Calculated properties

1. CoPtSi4 (R-3m), (11-20) surface, 7.7 Å film: DFT (PBEsol) mean distance to the nearest neighbour 2.325 Å, distance between the film's outermost nuclei 6.017 Å, shortest distance between two atoms 2.264 Å
2. tetragonal BiCaS$_{2}$F (P4/nmm), two-dimensional crystal, 1L: PBE+D3(BJ) mean distance to the nearest neighbour 2.504 Å, height between the outermost atoms 10.84 Å, lattice constant a 3.914 Å
3. (110)-oriented cubic SnPtZr surface (F$\bar{4}$3m), slab thickness = 9.1 Å: r2SCAN meta-GGA mean distance to the nearest neighbour 2.677 Å, distance between the film's outermost nuclei 7.172 Å, shortest distance between two atoms 2.589 Å
4. (010)-oriented monoclinic SnGeSb$_{2}$Te$_{5}$ surface (Cm), slab thickness = 9.2 Å: DFT (PBEsol) mean distance to the nearest neighbour 2.865 Å, distance between the film's outermost nuclei 6.845 Å, shortest distance between two atoms 2.707 Å
5. HfTiGa2As2 (C2), (100) surface, 8.9 Å film: DFT (PBEsol) mean distance to the nearest neighbour 2.632 Å, distance between the film's outermost nuclei 6.916 Å, shortest distance between two atoms 2.570 Å
6. (100)-oriented tetragonal cesium lead tribromide surface (I4/mcm), slab thickness = 16.6 Å: DFT (PBE) mean distance to the nearest neighbour 3.089 Å, distance between the film's outermost nuclei 15.35 Å, shortest distance between two atoms 2.817 Å
7. RuGeO4 (Cmmm), (010) surface, 9.5 Å film: DFT (PBEsol) mean distance to the nearest neighbour 1.892 Å, distance between the film's outermost nuclei 8.759 Å, shortest distance between two atoms 1.833 Å
8. (110)-oriented monoclinic aluminium tantalate surface (C2/m), slab thickness = 7.2 Å: DFT (PBE) mean distance to the nearest neighbour 1.808 Å, distance between the film's outermost nuclei 6.444 Å, shortest distance between two atoms 1.743 Å
9. (100)-oriented tetragonal MoTiN surface (I$\bar{4}$m2), slab thickness = 6.4 Å: DFT (PBE) mean distance to the nearest neighbour 2.041 Å, distance between the film's outermost nuclei 4.646 Å, shortest distance between two atoms 1.982 Å
10. (010)-oriented orthorhombic Zn$_{2}$CdMgO$_{4}$ surface (Amm2), slab thickness = 11.8 Å: r2SCAN meta-GGA mean distance to the nearest neighbour 1.946 Å, distance between the film's outermost nuclei 10.66 Å, shortest distance between two atoms 1.885 Å
11. (010)-oriented monoclinic ScYN$_{2}$ surface (C2/m), slab thickness = 8.3 Å: DFT (PBE) mean distance to the nearest neighbour 2.193 Å, distance between the film's outermost nuclei 6.653 Å, shortest distance between two atoms 2.057 Å
12. L12 LaPd3 (Pm-3m), (111) surface, 7.3 Å film: DFT (PBE) mean distance to the nearest neighbour 2.919 Å, distance between the film's outermost nuclei 5.125 Å, shortest distance between two atoms 2.900 Å